DFT results

Ni$_{2}$CuSn (Fm$\bar{3}$m, No. 225) was studied in r2SCAN meta-GGA, where its E$_{f}$ equals -0.1 eV atom⁻¹. Within vdW-DF-C09, C$_{5}$H$_{5}$NO$_{3}$S (P2$_{1}$/c, No. 14) (under 2 GPa) (remark: doubtful) is found to have a m$_{h}$* (harmonic average over directions) of 8.617 m0. Within r2SCAN meta-GGA, RbKCu$_{2}$H$_{4}$ (F$\bar{4}$3m, No. 216) is found to have a theoretical smallest valence-to-conduction band gap at the same k-point of 2.531 eV. Within SevenNet-0 (machine-learned potential), SmInTeSe (R3m, No. 160) is found to have an E$_{f}$ of -1.2 eV atom⁻¹. ZrNiSi$_{3}$ (Cmmm, No. 65) was studied in MACE-MPA-0 (machine-learned potential), where its min. optical phonon freq. at Γ (imag. as negative) equals 38.56 cm^-1. La$_{2}$RhIn$_{4}$Pb$_{2}$ (I4/mmm, No. 139) was studied in HSE06 hybrid DFT, where its electronic DOS in a window of about ±0.2 eV centered on the Fermi energy equals 0.308 states/eV per atom. Within r2SCAN meta-GGA, MnAl (Pm$\bar{3}$m, No. 221) (+1.6% isotropic strain within the (001) plane) is found to have a theoretical band gap of 0.0 eV. HfSnPt$_{2}$S$_{8}$ (P2/m, No. 10) was studied in r²SCAN+rVV10, where its mean atomic volume equals 21 Å³ per atom. Within DFT-LDA, CrPt$_{6}$Sn (P4/mmm, No. 123) (keeping the CrRh$_{6}$Sn lattice) is found to have an electronic DOS in a window of about ±0.2 eV centered on the Fermi energy of 0.934 states/eV per atom, a spin polarization around the Fermi energy of 60.86 % and a maximum local spin moment of 2.260 μB. TaW$_{2}$ (Fd$\bar{3}$m, No. 227) was studied in rMS-RPBEl, where its mean atomic volume equals 17 Å³ per atom. Nb$_{3}$Si$_{5}$C$_{8}$ (P3m1, No. 156) (under 9 GPa) was studied in DFT (PBEsol), where its electronic DOS in a window of about ±0.4 eV centered on the Fermi energy equals 0.353 states/eV per atom. Within AM05, LiTaO3 (P4/mbm) is found to have a relative energy vs. the Cmcm polymorph of -94.10 meV per atom. NiAuSn$_{2}$ (P2$_{1}$/m, No. 11) was studied in HSE06 hybrid DFT, where its theoretical band gap equals 0.0 eV. Experimentally, unstrained PbS (NaCl type, Fm-3m) has a band gap of 0.42 eV (300 K, direct). PbS (P6$_{3}$mc, No. 186) (keeping the PbSe lattice) was studied in HSE06 hybrid DFT, where its theoretical band gap equals 0.9 eV. Within r2SCAN meta-GGA, In$_{3}$AlO (Pm$\bar{3}$m, No. 221) (keeping the Sc$_{3}$AlO lattice) is found to have a theoretical band gap of 0.0 eV. BeMnS$_{2}$ (I$\bar{4}$2d, No. 122) (under 1.5 GPa) was studied in PET-OMat-S (machine-learned potential), where its mean atomic volume equals 18 Å³ per atom.